DFT results

Q: What does r²SCAN+rVV10 give for orthorhombic phosphorus(III) chloride (space group Pnma, #62)?
A: The elastic constant (C11) is 13.2 GPa, the elastic constant (C12) is 5.4 GPa, the elastic constant (C13) is 5.8 GPa, the elastic constant (C22) is 18.9 GPa, the elastic constant (C23) is 5.7 GPa and the elastic constant (C33) is 15.9 GPa.

Q: What does r2SCAN meta-GGA give for monoclinic SnHgCu2Se3S (space group Cm, #8)?
A: The elastic constant (C11) is 97.7 GPa, the elastic constant (C12) is 34.2 GPa, the elastic constant (C13) is 53.9 GPa, the elastic constant (C22) is 102 GPa, the elastic constant (C23) is 53.3 GPa and the elastic constant (C33) is 79.8 GPa.

Q: What does r²SCAN+rVV10 give for C15H13N3O2 (space group P-1)?
A: The elastic constant (C45) is 1.7 GPa, the elastic constant (C46) is 0.5 GPa and the elastic constant (C56) is -0.8 GPa.

Task: estimate the r2SCAN meta-GGA result for monoclinic ZnGa5Al6 intermetallic (space group C2/m, #12).
Answer: elastic constant (C44) 20.8 GPa, elastic constant (C55) 16.3 GPa, elastic constant (C66) 13.0 GPa, elastic constant (C15) -0.7 GPa, elastic constant (C25) 0.3 GPa and elastic constant (C35) -0.1 GPa

Task: estimate the r2SCAN meta-GGA result for tetragonal Rh2CrGa intermetallic (space group I4/mmm, #139).
Answer: elastic constant (C11) 316 GPa, elastic constant (C12) 108 GPa, elastic constant (C13) 191 GPa, elastic constant (C33) 261 GPa, elastic constant (C44) 136 GPa and elastic constant (C66) 114 GPa

Task: estimate the r2SCAN meta-GGA result for Cu2TiSb (space group P4/mmm).
Answer: elastic constant (C11) 212 GPa, elastic constant (C12) 108 GPa, elastic constant (C13) 84.4 GPa, elastic constant (C33) 189 GPa, elastic constant (C44) 64.8 GPa and elastic constant (C66) 78.5 GPa

Task: estimate the r2SCAN meta-GGA result for Sc3HfCo4 (space group Pmmm).
Answer: elastic constant (C44) 78.1 GPa, elastic constant (C55) 68.0 GPa and elastic constant (C66) 68.4 GPa

Q: What does r2SCAN meta-GGA give for SmMo2SbO9 (space group C2/c)?
A: The elastic constant (C44) is 33.2 GPa, the elastic constant (C55) is 25.8 GPa, the elastic constant (C66) is 27.8 GPa, the elastic constant (C15) is -4.8 GPa, the elastic constant (C25) is -0.6 GPa and the elastic constant (C35) is -3.4 GPa.

Q: What does r2SCAN meta-GGA give for orthorhombic Mg2FeCuGa4 intermetallic (space group Amm2, #38)?
A: The elastic constant (C11) is 122 GPa, the elastic constant (C12) is 68.5 GPa, the elastic constant (C13) is 65.1 GPa, the elastic constant (C22) is 139 GPa, the elastic constant (C23) is 40.7 GPa and the elastic constant (C33) is 138 GPa.

Task: estimate the r2SCAN meta-GGA result for RbY(SeO3)Cl2 (space group P-1).
Answer: elastic constant (C24) -6.3 GPa, elastic constant (C25) 0.3 GPa, elastic constant (C26) 1.2 GPa, elastic constant (C34) -0.2 GPa, elastic constant (C35) -2.1 GPa and elastic constant (C36) -0.5 GPa

Task: estimate the r²SCAN+rVV10 result for triclinic C13H11CuN3O5S (space group P1, #1).
Answer: elastic constant (C24) -2.7 GPa, elastic constant (C25) 0.6 GPa, elastic constant (C26) -0.1 GPa, elastic constant (C34) -1.7 GPa, elastic constant (C35) -0.8 GPa and elastic constant (C36) -0.1 GPa

Task: estimate the r2SCAN meta-GGA result for hexagonal YZnSn intermetallic (space group P63/mmc, #194).
Answer: elastic constant (C11) 151 GPa, elastic constant (C12) 47.3 GPa, elastic constant (C13) 44.1 GPa, elastic constant (C33) 87.0 GPa and elastic constant (C44) 58.6 GPa

Task: estimate the r2SCAN meta-GGA result for Ca6PdAg5 (space group Cmmm).
Answer: elastic constant (C11) 65.7 GPa, elastic constant (C12) 26.2 GPa, elastic constant (C13) 34.3 GPa, elastic constant (C22) 68.2 GPa, elastic constant (C23) 33.8 GPa and elastic constant (C33) 59.8 GPa

Task: estimate the r²SCAN+U result for triclinic Cu2Co3O8 (copper cobalt oxide) (space group P-1, #2).
Answer: elastic constant (C45) -3.3 GPa, elastic constant (C46) 4.0 GPa and elastic constant (C56) -1.6 GPa

Task: estimate the r²SCAN+rVV10 result for Ag2BiSbTe4 (space group P2/m).
Answer: elastic constant (C44) 28.7 GPa, elastic constant (C55) 25.0 GPa, elastic constant (C66) 18.9 GPa, elastic constant (C15) -7.8 GPa, elastic constant (C25) 7.4 GPa and elastic constant (C35) -2.4 GPa

Task: estimate the r²SCAN+U result for MgZnNiMnTi4O12 (space group P1).
Answer: elastic constant (C24) 8.3 GPa, elastic constant (C25) 1.4 GPa, elastic constant (C26) -0.5 GPa, elastic constant (C34) -17.4 GPa, elastic constant (C35) -2.3 GPa and elastic constant (C36) -1.5 GPa